First-principles data

With dielectric-dependent PBE0, we obtain for a 4H-SiC channel with an a-Ca₀.₆Ta₀.₄O₁.₆ dielectric (remark: a learned potential made the glass) a calculated insulator gap of 6.44 eV.
With r2SCAN+rVV10 with HSE06 band edges, we obtain for a body-centered cubic tantalum(110) contact to cubic aluminum arsenide (110) (remark: this method failed a lab check: a barrier's change between two metals on one substrate) an electron barrier of 0.726 eV and a hole barrier of 1.25 eV.
With r2SCAN meta-GGA, we obtain for Re on Si(001) an interface energy of 1.12 J/m².
Calculations on the hexagonal lanthanum fluoride selenide (101̄2)/cubic germanium(110) interface, lattice match 2 with r2SCAN+rVV10 yield a work of separation of 1.03 J/m², a shortest distance across of 2.16 Å and an interface dipole of -1.25 eV.
With r2SCAN+rVV10, we obtain for the cubic titanium nitride (100)/orthorhombic potassium triselenide (010) interface (remark: this method failed a lab check: work of separation) a work of separation of 0.947 J/m².
Calculations on a cubic strontium chloride (110)/orthorhombic GeAsSe(001) junction with r2SCAN+rVV10 with HSE06 band edges yield a valence offset (film less substrate) of -1.18 eV and a conduction offset (film less substrate) of 3.19 eV.
Calculations on Y2Zn2Te (R-3m) with r2SCAN meta-GGA yield a density of 5.98 g/cm³, an energy above competing phases of 5 meV/atom, a cohesive energy of 3.59 eV/atom and a states at Fermi level of 0.77 per eV per atom.
With r2SCAN+rVV10, we obtain for the CrSi2-type tantalum digermanide (0001)/face-centered cubic gold(111) interface a work of separation of 2.47 J/m², a shortest distance across of 2.66 Å and a contact potential of -0.723 eV.
With r2SCAN+rVV10, we obtain for the tetragonal Ba₄As₂O(110)/tetragonal tin dioxide (110) interface a work of separation of 1.02 J/m², a shortest distance across of 2.54 Å and an interface dipole of -3.38 eV.
With r2SCAN with HSE06 band edges, we obtain for a hafnium diboride contact on InGaP₂(001) (remark: this method failed a lab check: a barrier's change between two contacts on one III–V crystal; this method failed a lab check: a barrier's change between two nitrides or other such compounds on Si or Ge) an electron barrier of 0.572 eV and a hole barrier of 1.16 eV.
With r2SCAN+rVV10, we obtain for the orthorhombic OsAs₂(010)/tetragonal Si₃Ge(112) [diamond structure (110)] interface, lattice match 2 a work of separation of 2.57 J/m², a shortest distance across of 2.38 Å and an interface dipole of -0.217 eV.
With r2SCAN+rVV10, we obtain for Fm-3m ZrO2(110) on Pm-3m RbMnF3(110) a work of separation of 1.43 J/m², a shortest distance across of 1.97 Å and an interface dipole of -0.875 eV.
With r2SCAN+rVV10 with HSE06 band edges, we obtain for P-6m2 GaSe(0001) on P63/m Si3N4(0001) a valence offset (film less substrate) of -0.0608 eV and a conduction offset (film less substrate) of -4.07 eV.
Calculations on the cubic calcium telluride (100)/cubic boron arsenide (110) interface with r2SCAN+rVV10 yield a work of separation of 0.313 J/m², a shortest distance across of 2.41 Å and an interface dipole of -0.778 eV.
With r2SCAN+rVV10, we obtain for Pm-3m CoGa(110) on P21/c La2Si2O7(011) (remark: this method failed a lab check: work of separation) a work of separation of 0.654 J/m².
With r2SCAN+rVV10, we obtain for the NaCl-type gadolinium antimonide (100)/zircon-type yttrium orthovanadate (110) interface a shortest distance across of 2.25 Å and an interface dipole of -0.644 eV.
With r2SCAN+rVV10 with HSE06 band edges, we obtain for zirconium disulfide monolayer contacted by tantalum nitride (100) (remark: the sheet didn't stay whole; this method failed a lab check: a barrier's change between two contacts, against spectra) an electron barrier of 0.362 eV and a hole barrier of 1.62 eV.
Calculations on C2/c CaGa4O7(100) on P-4m2 AlInAs2(001) [zincblende (100)] with r2SCAN+rVV10 with HSE06 band edges yield a valence offset (film less substrate) of -2.14 eV and a conduction offset (film less substrate) of 0.946 eV.
With HSE06+SOC, we obtain for the junction between indium phosphide and magnesium selenide grown on In₀.₃₁₂₅Ga₀.₆₈₇₅As(110) a hole barrier from the first layer into the second of 1.41 eV, a calculated first layer's gap of 1.43 eV and a calculated second layer's gap of 3.50 eV.
Calculations on I4/m Hf5Te4(110) on Pnma Ca2Ge(001) with r2SCAN+rVV10 with HSE06 band edges (remark: this method failed a lab check: a barrier's change between two metals on one substrate) yield an electron barrier of 0.691 eV and a hole barrier of 0.00335 eV.
With r2SCAN+rVV10, we obtain for the 2D heterostructure bismuth oxyiodide/gallium telluride a binding energy of 11.4 meV/Å², a spacing of 3.85 Å and an interface dipole of -0.0575 eV.
Calculations on Ta4AlC3 (P63/mmc) with r2SCAN+rVV10 yield a work of adhesion to Zn(0001) by r2SCAN+rVV10 of 3.34 J/m².
With r2SCAN+rVV10, we obtain for the hexagonal nickel arsenide (101̄0)/cubic scandium antimonide (100) interface a work of separation of 0.909 J/m², a shortest distance across of 2.67 Å and a contact potential of 0.791 eV.
Calculations on the face-centered cubic platinum(111)/t-HfO₂(100) interface, lattice match 4 with r2SCAN+rVV10 (remark: this method failed a lab check: work of separation) yield a work of separation of 1.46 J/m².
Calculations on the N-terminated molybdenum mononitride (112̄0)/nickel(001) interface with r2SCAN+rVV10 yield a work of separation of 2.64 J/m², a work of adhesion (at most twice the metal's surface energy) of 2.64 J/m², a contact angle of 95.4 degrees and a spacing of 0.875 Å.
Calculations on the junction between ZnₓCd₁₋ₓSe (x = 0.375) and Hg₀.₁₂₅Zn₀.₅₆₂₅Cd₀.₀₆₂₅Mg₀.₂₅Se grown on InP(001) with HSE06+SOC yield an electron barrier from the first layer into the second of 0.224 eV, a hole barrier from the first layer into the second of 0.0773 eV, a calculated first layer's gap of 1.62 eV and a calculated second layer's gap of 1.92 eV.
Calculations on a cubic Laves phase LuIr₂(111) contact to hexagonal tungsten diselenide (0001) with r2SCAN+rVV10 with HSE06 band edges (remark: this method failed a lab check: a barrier's change between two metals on one substrate) yield an electron barrier of 0.576 eV and a hole barrier of 0.840 eV.
Calculations on Mo(110) on MgTiO3(0001) (ilmenite structure) with r2SCAN+rVV10 yield a spacing of 1.90 Å.
Calculations on P42/mnm GeO2(100) on R-3 MgPdF6(11-20) with r2SCAN+rVV10 with HSE06 band edges yield a valence offset (film less substrate) of 1.42 eV and a conduction offset (film less substrate) of 0.932 eV.
Calculations on the 3C-Ag(110)/bixbyite lutetium oxide (110) interface with r2SCAN+rVV10 (remark: this method failed a lab check: work of separation) yield a work of separation of 1.04 J/m².
Calculations on the cubic niobium-germanium(110)/cubic sodium sulfide (110) interface, lattice match 2 with r2SCAN+rVV10 (remark: this method failed a lab check: work of separation) yield a work of separation of 1.35 J/m².
With r2SCAN+rVV10, we obtain for the cubic ErAuSn(100)/cubic sodium bromide (100) interface a work of separation of 0.358 J/m², a shortest distance across of 3.01 Å and an interface dipole of 1.34 eV.